compound & symmetry & functional & CIELAB lightness L* & CIE 1976 a* coordinate & CIE 1976 b* coordinate & C* \\
\hline
VHfCAs & P$\bar{3}$m1 & r²SCAN & 76 & 1 & 7 & 7 \\
Al$_{3}$In$_{2}$Ba$_{3}$ & P6$_{3}$/mmc & r²SCAN & 76 & 2 & 0.00 & 2 \\
SrMgPd2Ge2 & P-3m1 & r²SCAN & 83 & -4 & 39 & 39 \\
AgRhSr & Imma & r²SCAN & 79 & -2 & 3 & 4 \\
AlCoHf & P$\bar{6}$2m & r²SCAN & 80 & -3 & 4 & 5 \\
La2RhPd & Amm2 & r²SCAN & 79 & -2 & 4 & 5 \\
Hg$_{3}$Zr & Pm$\bar{3}$m & r²SCAN & 81 & -3 & 4 & 5 \\
RhTiAs & Pnma & r²SCAN & 78 & 1 & 1 & 1 \\
ZnPd$_{6}$Ca$_{2}$B & R$\bar{3}$m & r²SCAN & 81 & 1 & 4 & 4 \\
PtSrSb$_{2}$ & Cmcm & r²SCAN+rVV10 & 73 & 2 & 1 & 2 \\
Ga$_{2}$Pd$_{4}$Ca & P4$_{2}$/mnm & r²SCAN & 81 & 1 & 2 & 3 \\
Ag$_{2}$Mg$_{3}$Sr$_{4}$ & C2/m & r²SCAN & 87 & -1 & 6 & 6 \\
Zn$_{3}$PtSc & Pm$\bar{3}$m & r²SCAN & 76 & 1 & 9 & 9 \\
IrV$_{2}$C & R3m & r²SCAN & 84 & 2 & 0.00 & 2 \\
PtMgNd & P$\bar{6}$2m & r²SCAN & 82 & -6 & 10 & 12 \\
AlAuAg & P$\bar{6}$m2 & r²SCAN & 87 & -2 & 0.00 & 2 \\